Calculated properties

TaW5 (C2/m), (100) face, 9.5 Å film by hybrid DFT (HSE06) => density of states within about 0.2 eV of the Fermi level 0.576 states/eV per atom
PdAu2Sn6 (C2/m), (100) face, 10.1 Å film by DFT (PBEsol) (remark: doubtful) => density of states within about 0.2 eV of the Fermi level 0.540 states/eV per atom
SnGe3C2 (P3m1) by GAM => density of states within about 0.2 eV of the Fermi level 0.112 states/eV per atom
Mg3RhCu2 (P4/mmm), (110) face, 11.1 Å film by rev-vdW-DF2 (remark: doubtful) => density of states within about 0.2 eV of the Fermi level 0.483 states/eV per atom
CaYCu2Ga4 (Amm2), (110) face, 5.3 Å film by DFT-LDA (remark: doubtful) => density of states within about 0.2 eV of the Fermi level 0.631 states/eV per atom
Ti4VN4 (I4/m), (001) face, 4.2 Å film by DFT (r2SCAN) => density of states within about 0.2 eV of the Fermi level 0.651 states/eV per atom
V (Im-3m), (001) surface, 7.4 Å film by r2SCAN+rVV10 (remark: doubtful: a missing or small moment may come from starting with too little spin, or none) => density of states within about 0.2 eV of the Fermi level 0.986 states/eV per atom
Ca2PtAs2 (C2/m), (110) face, 7.9 Å film by r2SCAN-L => density of states within about 0.2 eV of the Fermi level 0.517 states/eV per atom
titanium aluminide (I41/amd) by DFT (r2SCAN) => density of states within about 0.2 eV of the Fermi level 0.504 states/eV per atom, mean Fermi velocity 3.008 10⁵ m/s
Mn2Fe (C2/c), (001) face, 9.8 Å film by vdW-DF3-opt1 => density of states within about 0.2 eV of the Fermi level 1.290 states/eV per atom
Sr2MgAu, thin (110)-oriented layer, about 8 Å thick (on the ordered crystal's own axes), with Pt for the outermost Au by DFT-LDA (remark: doubtful) => density of states within about 0.2 eV of the Fermi level 0.713 states/eV per atom
SrCuGaN (P4/nmm) by rev-vdW-DF2 (remark: doubtful) => density of states within about 0.2 eV of the Fermi level 0.273 states/eV per atom